## a-InGaZnO4 (cooling rate 3 K/ps), O atom (neighbours Ga at 1.88 Å (which has 4 O), Zn at 1.93 Å (4 O), Zn at 2.08 Å (4 O), Zn at 2.11 Å (4 O); 2.5 Å from the defect) at an O vacancy (charge +2; the missing O was bonded to 1 In, 1 Ga and 2 Zn; nearest metals Zn at 2.1 Å, In at 2.2 Å, Zn at 2.3 Å, Ga at 2.6 Å and Ga at 3.6 Å), broadened by 1 eV, energy scale aligned to the experimental peak of ZnO
LAK with a full core hole on r2SCAN geometries results
remark: not checked against measurements; a learned potential made the glass; includes a lasting rearrangement of the glass
O K-edge absorption cross section at the 1st of 3 peaks: 1.06 Mb
O K-edge XAS intensity at the top of peak 2 of 3 (as a cross section): 0.96 Mb
σ_abs at the 3rd of 3 O K-edge peaks: 0.58 Mb